CaYGa2 (Amm2); r2SCAN; real dielectric function ε1(633 nm): 2.6; optical dielectric constant (imaginary part, 633 nm): 14
PrIrGe (Pnma, no. 62); r2SCAN; real dielectric function ε1(633 nm): 6.3; optical dielectric constant (imaginary part, 633 nm): 15
Ta3RhAl2C (Fd-3m, no. 227); r2SCAN; real dielectric function ε1(633 nm): 1.4; optical dielectric constant (imaginary part, 633 nm): 23
YAgAl2 (R-3m, no. 166); r2SCAN; real dielectric function ε1(633 nm): 1.6; optical dielectric constant (imaginary part, 633 nm): 19
SrCaNi4Ge2 (P-6m2, no. 187); r2SCAN; real dielectric function ε1(633 nm): -1.7; optical dielectric constant (imaginary part, 633 nm): 9.8
Mg2RuRhAs2 (Ibam, no. 72); r2SCAN; real dielectric function ε1(633 nm): 6.2; optical dielectric constant (imaginary part, 633 nm): 11
ErRh2Ge2 (I4/mmm, no. 139); r2SCAN; real dielectric function ε1(633 nm): -0.69; optical dielectric constant (imaginary part, 633 nm): 16
Li3Ac2InPb4 (P-4m2, no. 115); r2SCAN; real dielectric function ε1(633 nm): 9.4; optical dielectric constant (imaginary part, 633 nm): 22